compound, symmetry, theory, "resistivity × MFP, worst axis [×10⁻¹⁶ Ω m²]"
La3In7, "Cmmm, No. 65", r²SCAN, 32.2
Ca2RhGa, "R3m, No. 160", r2SCAN+rVV10, 16.8
Y2Mn2Cu15, "R-3m, No. 166", r²SCAN, 19.7
TaPd6Te, P4/mmm, r²SCAN, 16.3